DFT results

At the GGA-PBEsol level, tetragonal HfZr4N4 (I4/m) shows a net magnetization of 0.0 μ_B/atom.